Calculations on the etch step (*O)2SiF2 + FNO(g) → (*O)SiF3 + *ONO (FNO breaking the Si-O back bond; once the site has reacted with 1 HF) on amorphous SiO₂ surface bearing 4.1 OH per square nanometer (reacting Si: initial d(Si-F) = 1.57, 1.58 Å, d(Si-O) = 1.60, 1.61 Å, 1.61 Å bond broken, 1.45 nm² supercell) with HSE06-D3(BJ)//r2SCAN+rVV10 with a ωB97M-V cluster correction (remark: r2SCAN+rVV10 missed its lab check on barriers; a lower path may exist; one patch of a glass that a learned potential made; one site of one small amorphous model; the surface is metastable, as it has a lower form) yield a forward barrier from the adsorbed state of 0.48 eV, a ΔE‡ measured from the separated reactants of 0.05 eV and a backward activation energy Ea,b of 0.40 eV.
With rev-vdW-DF2//r2SCAN+rVV10, we obtain for the reaction SiCl4(g) → SiCl3* + Cl* (dissociative adsorption) at two neighbouring atoms of a step's edge (bare Si and bare Si) on otherwise H-covered Si(001)-2×1 with unrebonded SB steps (4.73 nm² cell) (remark: r2SCAN+rVV10 missed its lab check on barriers; a spin crossing wasn't calculated) an Ea (relative to the adsorbed state) of 0.65 eV, an apparent barrier referenced to separated reactants of 0.28 eV, a ΔE‡_rev of 2.52 eV and an effective energy barrier (largest climb from any state to any later state on the path) of 0.65 eV.